Simulation summary

Crystal & Symmetry & System & Theory & Remark & Result & expt. \\
\hline
TaLiTeO$_{6}$ & R3, rhombohedral & - & HSE06 with spin-orbit coupling & - & calculated band gap 4.30 eV & - \\
(0001) α-Ga$_{2}$O$_{3}$ surface & R$\bar{3}$c, rhombohedral & - & r²SCAN+rVV10 & - & semilocal electron affinity 3.48 eV; semilocal ionisation energy 7.07 eV & Ga2O3 (C2/m): electron affinity = 4 eV (approximate) \\
Pt$_{2}$Ni$_{13}$ & P$\bar{1}$, triclinic & P at an interstitial site (P$_\text{i}$) & DFT-r2SCAN & with one Ni atom pushed out of its site, with the framework broken & binding energy of one added P atom 2.05 eV & - \\
TiTaN & Cmmm & (201) surface & DFT-r2SCAN & - & work function 4.22 eV & - \\
Mg$_{7}$Ca$_{25}$O$_{32}$ & Fmmm, orthorhombic & - & r²SCAN0 & - & calculated band gap 6.70 eV & - \\
Zn$_{5}$Mn$_{2}$ & C2/c, monoclinic & - & DFT-r2SCAN & - & bulk modulus 91 GPa & - \\
ZrHg3 & Pm-3m & (100) surface & DFT-r2SCAN & on (100), O next to Zr, H to Hg and Zr & barrier to splitting gaseous H2O in r2SCAN 0.11 eV; transition-state energy for splitting H2O in r2SCAN 0.109 eV & - \\
(11$\bar{2}$2) Hf$_{5}$Si$_{3}$N surface & P6$_{3}$/mcm, hexagonal & - & DFT-r2SCAN & - & surface energy 2.02 J/m² & - \\
Ca3Bi2O & Pbam & - & r²SCAN+rVV10 & - & shear modulus 18 GPa; Young's modulus 48 GPa & - \\
TlSbTe2 & R-3m & - & r²SCAN+rVV10 & - & calculated band gap 0.21 eV & - \\
LiMg6CrO8 & P4/mmm & ion: Cu, by: interstitial, directions: 1 & HSE06 (on a learned potential's structures, which DFT didn't relax again where its forces were small, with any size correction from that potential's own relaxations, and in HSE06's lattice) & - & migration barrier for interstitial Cu along the easiest path, by HSE06 2.08 eV & - \\
(0001) Al$_{3}$Fe$_{7}$ surface & R$\bar{3}$m, rhombohedral & slab: large & RPBE & - & adsorption energy of O by RPBE -0.855 eV & - \\
(110) α-LaC$_{2}$ surface & - & - & DFT-r2SCAN & - & surface energy 0.66 J/m² & - \\
(101) AlReGe surface & I4mm, tetragonal & - & DFT-r2SCAN & may be polar & surface energy 2.36 J/m² & - \\
TaZr$_{3}$N$_{4}$ & Pm$\bar{3}$m, cubic & - & DFT-r2SCAN & - & energy of formation -1.69 eV per atom & - \\
(010) YPSe$_{4}$ surface & P$\bar{1}$, triclinic & - & r²SCAN+rVV10 & - & surface energy 0.25 J/m² & - \\
YRb$_{3}$O$_{3}$ & C2/m, monoclinic & - & DFT-r2SCAN & - & volume 23.9 Å³ per atom & - \\
Au$_{7}$PS$_{6}$ & P2$_{1}$3, cubic & - & DFT-r2SCAN & - & density-of-states mass of the electrons 5.75 mₑ; density-of-states mass of the holes 8.36 mₑ; electrons' least distance to the next band, among the states near their edge 0.00 eV; electron mass in the lightest direction 4.10 mₑ; electron mass in the heaviest direction 4.10 mₑ; distance from the electrons' edge to the other spin's 0.00 eV & - \\
Ti$_{3}$MnNd$_{3}$NaO$_{12}$ & P1, triclinic & - & r²SCAN+U & - & bulk modulus 155 GPa & - \\
Ga$_{2}$Cu$_{2}$Te$_{3}$Se & C2, monoclinic & - & r²SCAN+rVV10 & - & density 5.92 g/cm³; energy above competing phases 12 meV/atom; cohesive energy 3.42 eV/atom & - \\
(100) Al$_{6}$WGe surface & Pm$\bar{3}$, cubic & - & DFT-r2SCAN & - & adsorption energy of whole N2 in r2SCAN -0.15 eV & - \\
As$_{4}$S$_{3}$ & Pnma, orthorhombic & H at an interstitial site (H$_\text{i}$) & r²SCAN+rVV10, against HSE06's band edges & relaxed again to a volume 9% larger than its try's & defect's deepest level, from the nearer band edge 1.32 eV; defect's donor level, below the conduction-band bottom 1.32 eV; defect's acceptor level, above the valence-band top 1.47 eV; formation energy of interstitial H⁺ at the valence-band top 0.32 eV & - \\
K2Nb3F9 & C2/m & (001) surface & band alignment (HSE06, as a correction to r²SCAN+rVV10) & - & limiting barrier from InP by HSE06 -1.10 eV; barrier for holes from InP by HSE06 at the most stable face -1.10 eV; barrier for electrons from InP by HSE06 at the most stable face 1.91 eV & - \\
(11$\bar{2}$0) Pd$_{2}$CoLa$_{6}$ surface & P$\bar{6}$2m, hexagonal & - & PET-MAD, on structures that it relaxed and DFT didn't & on the first side of (11−20), next to La and Pd & energy of H2's fragments side by side by a learned potential, which relaxed the structures -0.89 eV & - \\